DFT results

With mBJ, we obtain for MgSe₄TeZn₄ [Imm2] a calculated band gap of 2.40 eV.

Calculations on AuCo [P4/nmm] with DFT (LDA) yield a magnetic moment of 0.80 μB/atom.

With r²SCAN+rVV10, we obtain for ClTeTl₃ [C2/m] (remark: without LO-TO splitting) a highest zone-center phonon of 136 cm-1.

Calculations on CaMg [Pm-3m] (on the lattice of CaZn) with BEEF-vdW yield a density of states within about 0.2 eV of the Fermi level of 0.836 states/eV per atom, a mean Fermi velocity of 5.361 10⁵ m/s, a Drude plasma energy (mean over directions) of 5.578 eV and a resistivity times mean free path, ρλ (mean over directions) of 10.24 10⁻¹⁶ Ω m².

With HLE17, we obtain for CsMnO₄Rb₂ [I4̄] a magnetic moment of 0.25 μB/atom.

With PET-MAD-S 1.6 (machine-learned potential), we obtain for W [Im-3m] (+2.25% uniaxial strain along [110], other dimensions held) an energy relative to the unstrained cell of 9.390 meV/atom and a uniaxial stress, positive in tension of 8.343 GPa.

With DFT (r2SCAN), we obtain for Ga₃N₂P [P31m] a lowest optical phonon at the zone centre (negative if imaginary) of 110.8 cm⁻¹, a mean lattice thermal conductivity at 300 K of 38.60 W/(m K), a lattice thermal conductivity across the c axis at 300 K of 35.70 W/(m K), a lattice thermal conductivity along the c axis at 300 K of 44.39 W/(m K) and a mean lattice thermal conductivity at 300 K with a single isotope of each element of 39.86 W/(m K).

Calculations on Ba₂CuO₆Se [Fm3̄m] with DFT-PBEsol yield a density of 6.872 g/cm³, a mean distance to the nearest neighbour of 2.073 Å, a lattice constant a of 7.916 Å and a mean distance from the Cu site to its 6 nearest neighbours of 2.096 Å.

With rMS-RPBEl, we obtain for As₃B₂Ga [P3m1] (in the GaB₂P₃ lattice) a density of states within about 0.2 eV of the Fermi level of 0.088 states/eV per atom.

With DFT-PBEsol, we obtain for NPY₁₀ [P2/m] (+3% biaxial strain in (001), no Poisson relaxation) (remark: without LO-TO splitting) a highest zone-center phonon of 369 cm-1.

With HSE06+D3(BJ), we obtain for orpiment (As2S3) [P21/c] a calculated band gap of 2.77 eV. In experiments on it, the band gap is 2.5 eV (monoclinic).

Calculations on Ag2Al [Cmcm] with r²SCAN+rVV10 yield a volume of 16.2 Å³/atom.